Calculated properties

[WC] Hf3Zr3In8 (space group Amm2) (remark: doubtful: it includes the strain energy of another functional's geometry): ΔH_mix relative to Hf3In4 (P4/mbm) and Zr3In4 (P4/mbm) = -11.77 meV atom⁻¹